{"formula": "the reaction cyclo[CH(O)CHCH2CH2CHCH]* → cyclo[CH(O)CHCH2CHCHCH]* + H* on Ir(211)", "xc": "optB88-vdW//rev-vdW-DF2", "remark": "not checked against measurements", "reaction energy (each species adsorbed separately) [eV]": -0.65}
{"formula": "CH2NH* → CHNH* + H* on the Si-terminated Mo3Si(110) surface", "xc": "optB88-vdW//rev-vdW-DF2", "remark": "not checked against measurements", "reaction energy (each species adsorbed separately) [eV]": 0.54}
{"formula": "elementary step Al(CH3)2Cl2* + * → Al(CH3)2Cl* + Cl* on θ-CuAl2(001) with Al termination", "xc": "RPBE//rev-vdW-DF2", "remark": "this method puts whole depositions too far uphill", "reaction energy (each species adsorbed separately) [eV]": -0.15}
{"formula": "CH3N(C)CH2* → CH3NC* + CH2* on Al/Co-terminated CoAl(110)", "xc": "optB88-vdW//rev-vdW-DF2", "remark": "not checked against measurements", "reaction energy (each species adsorbed separately) [eV]": -0.22}
{"formula": "Si40O70 model of amorphous SiOₓ with x = 1.75", "case": "reaction Si-O + NH3 → Si-NH2 + H-O of one molecule with one Si-O bond, at one 1.63 Å bond picked for a low transition state, with the attacked Si bonded to 4 O, and the leaving O to 2 Si at an angle of 137° to the bond", "xc": "r²SCAN on r²SCAN+rVV10 geometries", "remark": "the same calculation in r2SCAN+rVV10 missed its lab check on reaction energies; the glass is a bond-switching model", "reaction energy (from the free gas and the empty glass, negative if favourable) [eV]": 0.21}
{"formula": "pristine Mo(110)", "case": "reaction [C5H14NSi]* + Mo(NMe2)4 → NMe2* + [C5H14NSi]Mo(NMe2)3* (Mo(NMe2)4 = tetrakis(dimethylamido)molybdenum) at a full inhibitor layer of (dimethylamino)trimethylsilane (bound by SiMe3(NMe2) → SiC5H14N* + ½ H2; 2.0 per nm²), 1.54 nm² cell", "xc": "r²SCAN+rVV10", "remark": "not checked against measurements", "reaction energy (from the separated reactants to the adsorbed products) [eV]": 0.33}
{"formula": "the reaction AlHI2* → AlHI* + I* on Al/Rh-terminated RhAl(110)", "xc": "rev-vdW-DF2", "remark": "this method puts whole depositions too far uphill; a bond is so stretched that an adsorbate may be little more than its pieces", "reaction energy (each species adsorbed separately) [eV]": -0.43}
{"formula": "reaction Ir(CH3NC(CH2)NCH3)* → Ir* + CH3NC(CH2)NCH3* on Si-terminated IrSi(011) (axes b < a < c)", "xc": "optB88-vdW//rev-vdW-DF2", "remark": "this method puts whole depositions too far uphill", "reaction energy (each species adsorbed separately) [eV]": 0.77}
{"formula": "CH3Cl* ⟶ CH3* + Cl* at the Si-terminated (011) facet of PtSi (lattice constants b < a < c)", "xc": "rev-vdW-DF2", "remark": "not checked against measurements", "reaction energy (each species adsorbed separately) [eV]": -2.62}
{"formula": "hydroxylated monoclinic ZrO2(-111), with 4.5 bridging OH per nm²", "case": "reaction MoCl5 → MoCl4* + Cl* at a full inhibitor layer of acetic acid (bound by AcOH + OH* → C2H3O2* + H2O; 4.5 per nm²), 1.33 nm² cell", "xc": "optB88-vdW//r²SCAN+rVV10", "remark": "not checked against measurements; a surface atom is drawn up, over an unknown barrier; other bonds change too", "reaction energy (from the separated reactants to the adsorbed products) [eV]": -1.41}
{"formula": "pristine Co(0001)", "case": "reaction Hf(NMe2)4 → C8H23HfN4* + H* (by C-H scission; Hf(NMe2)4 = tetrakis(dimethylamido)hafnium) at a full inhibitor layer of (dimethylamino)trimethylsilane (bound by SiMe3(NMe2) → SiC5H14N* + ½ H2; 2.0 per nm²), 1.47 nm² cell", "xc": "r²SCAN+rVV10", "remark": "not checked against measurements; the inhibitors move aside, over an unknown barrier", "reaction energy (from the separated reactants to the adsorbed products) [eV]": -0.32}
{"formula": "reaction RuCp(CO)* → Ru(Cp)* + CO* on Ru(10-15)", "xc": "RPBE//rev-vdW-DF2", "remark": "this method puts whole depositions too far uphill", "reaction energy (each species adsorbed separately) [eV]": 0.06}
{"formula": "the reaction Al(CH3CH(CH2)CH3)(CH2CHCH2)* → Al(CH2CHCH2)* + CH3CH(CH2)CH3* on Al/Ir-terminated IrAl(110)", "xc": "optB88-vdW//rev-vdW-DF2", "remark": "this method puts whole depositions too far uphill", "reaction energy (each species adsorbed separately) [eV]": 0.42}
{"formula": "dissociation of adsorbed MoO2Cl2 into MoO2Cl* and Cl* on Si-terminated t-MoSi2(112) (tetragonal)", "xc": "r²SCAN+rVV10//rev-vdW-DF2", "remark": "this method puts whole depositions too far uphill; the surface itself rearranges", "reaction energy (each species adsorbed separately) [eV]": -1.29}
{"formula": "dried amorphous SiO2 with 1.4 × 10¹⁴ free OH/cm² and strained, exposed surface Si", "case": "reaction Ru(tmm)(CO)3 → Ru(tmm)(CO)2* + CO (Ru(tmm)(CO)3 = tricarbonyl(trimethylenemethane)ruthenium), 1.45 nm² cell", "xc": "ωB97M-V//r²SCAN+rVV10", "remark": "not checked against measurements; one patch of a glass that a learned potential made; the slab has a lower form", "reaction energy (from the separated reactants to the adsorbed products) [eV]": 0.48, "reaction energy (from the separated reactants to the separated products) [eV]": 0.64, "desorption energy of the gaseous product [eV]": 0.16}
{"formula": "dissociation of NH2NH* into NHNH* and H* on N-terminated ε-TaN(10-11)", "xc": "optB88-vdW//rev-vdW-DF2", "remark": "not checked against measurements", "reaction energy (each species adsorbed separately) [eV]": -1.63}
{"formula": "the reaction Ti(cyclo[CCHCHCHCH])(N(CH3)2)3* → Ti(N(CH3)2)3* + cyclo[CCHCHCHCH]* on Si-terminated TiSi(210) (axes b < c < a)", "xc": "rev-vdW-DF2", "remark": "this method puts whole depositions too far uphill", "reaction energy (each species adsorbed separately) [eV]": -0.54}
{"formula": "bare Cu(111)", "case": "reaction HfCp(NMe2)3 → C11H22HfN3* + H* (by C-H scission; HfCp(NMe2)3 = (cyclopentadienyl)tris(dimethylamido)hafnium) at a full inhibitor layer of 1,2,4-triazole (bound by triazole → C2H2N3* + ½ H2; 5.4 per nm²), 1.48 nm² cell", "xc": "rev-vdW-DF2//r²SCAN+rVV10", "remark": "not checked against measurements; the inhibitors move aside, over an unknown barrier", "reaction energy (from the separated reactants to the adsorbed products) [eV]": -1.28}
{"formula": "a-HfO2 (6.7 OH/nm²)", "case": "reaction O-H* + HfCp2Cl2 → O-Hf(C5H5)2Cl* + HCl (HfCp2Cl2 = dichlorobis(cyclopentadienyl)hafnium) at a full inhibitor layer of bis(dimethylamino)dimethylsilane (bound by SiMe2(NMe2)2 + H* → SiC4H12N* + C2H7N; 1.7 per nm²), 1.19 nm² cell", "xc": "r²SCAN+rVV10", "remark": "not checked against measurements; one patch of a glass that a learned potential made", "reaction energy (from the separated reactants to the separated products) [eV]": 1.20}
{"formula": "pristine W(110)", "case": "reaction SiMe2Cl2 → SiC2H6* + Cl* + Cl* (in which further bonds part too; SiMe2Cl2 = dichlorodimethylsilane), 1.13 nm² cell", "xc": "rev-vdW-DF2//r²SCAN+rVV10", "remark": "not checked against measurements; other bonds change too", "reaction energy (from the separated reactants to the adsorbed products, with the surface annealed) [eV]": -3.18}
{"formula": "AlHI2* → AlHI* + I* on the Al-terminated Al3Ta(110) surface", "xc": "RPBE//rev-vdW-DF2", "remark": "this method puts whole depositions too far uphill", "reaction energy (each species adsorbed separately) [eV]": 0.40}
{"formula": "amorphous Si3N4 surface with 4.3 NH2 nm⁻² and 4.3 NH nm⁻²", "case": "reaction NH2* + EtSH → SEt* + NH3 (EtSH = ethanethiol), 1.16 nm² cell", "xc": "rev-vdW-DF2//r²SCAN+rVV10", "remark": "not checked against measurements; its edge-sharing tetrahedra may be unusually reactive; one patch of a glass that a learned potential made; the slab has a lower form", "reaction energy (from the separated reactants to the adsorbed products) [eV]": -0.70, "reaction energy (from the separated reactants to the separated products) [eV]": -0.21, "desorption energy of the gaseous product [eV]": 0.49}
{"formula": "BF3(ads) → BF2(ads) + F(ads) on the Rh(211) surface", "xc": "r²SCAN+rVV10//rev-vdW-DF2", "remark": "not checked against measurements; the slab's lower magnetic state isn't used", "reaction energy (each species adsorbed separately) [eV]": 0.09}
{"formula": "Al(C2H5)Cl2* → AlCl2* + C2H5* on Al/Sc-terminated Al3Sc(111)", "xc": "r²SCAN+rVV10//rev-vdW-DF2", "remark": "this method puts whole depositions too far uphill", "reaction energy (each species adsorbed separately) [eV]": 0.11}